Calculated properties

Q: What does WC give for La$_4$PdNi [P4/mcc]?
A: The electronic density of states near the Fermi level (within about 0.4 eV) is 1.150 states/eV per atom.

Task: estimate the PBEsol+DMFT result for Cs$_2$NiPdC$_4$N$_4$Br$_2$ [I4/mmm].
Answer: maximum PM-phase persistent d-shell moment 1.782 μ_B and max. d-shell μ$_{inst}$ 1.858 μ_B

Task: estimate the SCAN+rVV10 result for a neutral Pt antisite on the In site (Pt$_{In}$) in ZrPtIn [F-43m] (24-atom cell, from the pure elements) (remark: doubtful: it includes the strain energy of another functional's geometry).
Answer: defect formation enthalpy ΔH$_f$ 0.8 eV

Q: What does r²SCAN give for an As-on-Te substitution (As$_{Te}$) (site 3 of 4) in MgCd$_4$SeTe$_4$ [Cm] (1 in 12)?
A: The substitution energy E$_{sub}$ is 2.0 eV.

Task: estimate the PBEsol+D3(BJ) result for K$_2$TeBr$_4$I$_2$ [C2/m].
Answer: calculated maximum gap around the Fermi energy 1.772 eV and calculated HOMO-LUMO energy gap ΔE$_{HL}$ 1.772 eV

Task: estimate the OFR2 result for a Zr-on-Ca substitution (Zr$_{Ca}$) in SrCaSi$_4$ [I-4m2] (1 in 5).
Answer: electronic density of states near the Fermi level (within about 0.4 eV) 0.299 states/eV per atom

Q: What does GGA-PBEsol give for a neutral missing Sb atom (v$_{Sb}$) (site 5 of 8) in In$_4$GaAl$_3$Sb$_8$ [P1] (32-atom cell)?
A: The average outward movement of the atoms coordinating the defect site is -0.536 angstrom and the maximum host-atom displacement Δr$_{max}$ is 0.832 angstrom.

Q: What does SevenNet-l3i5 (machine-learned potential) give for a K-on-Ca substitution (K$_{Ca}$) in pyrochlore Ca$_2$Nb$_2$O$_7$ (1 in 8)?
A: The substitution energy E$_{sub}$ is 4.3 eV.

Task: estimate the BEEF-vdW result for a Nb-on-Hf substitution (Nb$_{Hf}$) in Ba$_3$Hf$_2$ZrO$_9$ [P-3m1] (1 in 6).
Answer: net spin magnetisation per cell 0.999 μ_B and largest on-site spin moment 0.502 μ_B

Task: estimate the WC result for a (1 1 0)-oriented surface of SrCu$_3$Ge$_2$ [C2/m] (7.8 Å film).
Answer: electronic density of states near the Fermi level (within about 0.2 eV) 0.474 states/eV per atom

Task: estimate the r²SCAN result for In6Te3SeS4 [P1].
Answer: volume 26 Å³/atom

Q: What does GGA-PBEsol give for a neutral Y self-interstitial (Y$_{i}$) in YIrZn [P31m] (27-atom cell, from the pure elements) (remark: doubtful: a label or description may not fit the structure that was computed)?
A: The defect formation enthalpy ΔH$_f$ is 2.3 eV.

Task: estimate the r²SCAN result for a Ca-on-La substitution (Ca$_{La}$) in LaPd$_5$P [P4/mmm] (1 in 4).
Answer: cell length a 4.055 angstrom, lattice parameter c 7.182 angstrom, mean dopant–neighbour distance over the 12 closest atoms 2.929 angstrom and change in cell volume per atom -1.602 %

Q: What does r²SCAN give for CsKI$_2$O$_6$ [Pm]?
A: The electron effective mass m* is 0.56 m_0.

Task: estimate the vdW-DF2 result for a (1 1 0)-oriented surface of CoNiZn$_2$ [Fm-3m] (4.0 Å film).
Answer: electronic density of states near the Fermi level (within about 0.2 eV) 1.108 states/eV per atom, DOS spin polarization near E$_F$ -66.40 % and largest on-site spin moment 1.054 μ_B

Q: What does optB86b-vdW give for Sc$_4$Mo$_4$B$_3$C$_3$ [P-1] (remark: doubtful: it includes the strain energy of another functional's geometry)?
A: The enthalpy of formation is -0.4 eV per atom.

Q: What does r²SCAN give for Mg substituting for Bi (next to 1 Sb and 5 Se) in Bi3SbSe3 [P21/m] (1 in 12)?
A: The cell length a is 9.001 angstrom, the unit-cell parameter b is 4.235 angstrom, the lattice parameter c is 12.04 angstrom, the mean dopant–neighbour distance over the 6 closest atoms is 2.857 angstrom and the change in cell volume per atom is -0.773 %.

Q: What does GGA-PBEsol give for a (1 0 0)-oriented surface of ZrPt$_7$Si$_2$ [I4/mmm] (4.0 Å film)?
A: The γ$_{surf}$ is 2.2 J/m2.

Q: What does GGA-PBEsol give for Cs$_2$MgSnTe$_4$ [I-42m]?
A: The volume is 38 Å³/atom.

Task: estimate the r²SCAN result for RuCoCu [P-3m1].
Answer: electronic density of states near the Fermi level (within about 0.2 eV) 0.821 states/eV per atom, DOS spin polarization near E$_F$ -17.75 % and largest on-site spin moment 1.954 μ_B

Q: What does vdW-DF3-opt1 give for Pb5STe4 [R-3m]?
A: The directional harmonic mean hole mass ⟨1/m$_h$*⟩⁻¹ is 0.126 m_0.

Q: What does r²SCAN give for a (1 1 0)-oriented surface of CoB [Pnma] (3.9 Å film)?
A: The electronic density of states near the Fermi level (within about 0.2 eV) is 0.424 states/eV per atom, the DOS spin polarization near E$_F$ is -67.26 % and the largest on-site spin moment is 1.252 μ_B.

Task: estimate the PET-OMat-S (machine-learned potential) result for orthorhombic AlGa$_4$InRb$_4$ [Imm2, No. 44].
Answer: enthalpy of formation -0.1 eV per atom

Task: estimate the HSE result for a N-on-C substitution (N$_{C}$) in Hf$_2$TlC MAX phase (1 in 8) (remark: doubtful: it includes the strain energy of another functional's geometry).
Answer: substitution energy E$_{sub}$ -1.4 eV

Task: estimate the GGA-PBEsol result for a Ni-on-B substitution (Ni$_{B}$) in BaBOF$_3$ [P2$_1$/c] (1 in 8) (remark: doubtful: the cell isn't fully relaxed).
Answer: net spin magnetisation per cell 3 μ_B and largest on-site spin moment 1.826 μ_B

Task: estimate the HISS result for a (1 0 0)-oriented surface of YFe$_4$Si$_2$ [P4$_2$/mnm] (3.5 Å film).
Answer: calculated energy band gap 0.0 eV

Q: What does GGA-PBEsol give for Pb substituting for Al (next to 10 Al, 1 Mo and 1 Ta) in TaMoCo3Al7 [P1] (1 in 21)?
A: The substitution energy E$_{sub}$ is 1.8 eV.

Task: estimate the EAM (force field) result for FeNi$_2$Pt$_4$ [Immm].
Answer: bulk modulus B 225 GPa

Task: estimate the GGA-PBEsol result for a (1 0 0)-oriented surface of PdAu [Pmma] (9.3 Å film).
Answer: workfunction 5.4 eV

Q: What does BEEF-vdW give for a neutral Ge antisite on the P site (Ge$_{P}$) in NaGeP [P3m1] (72-atom cell)?
A: The net spin magnetisation per cell is 0.993 μ_B and the largest on-site spin moment is 0.122 μ_B.

Task: estimate the r²SCAN+rVV10 result for InAlS$_3$ [Cmc2$_1$].
Answer: calculated energy band gap 2.5 eV

Task: estimate the GGA-PBEsol result for the (110) surface of NbV4Fe5 [P4/mmm] (5.9 Å film).
Answer: electronic density of states near the Fermi level (within about 0.2 eV) 0.934 states/eV per atom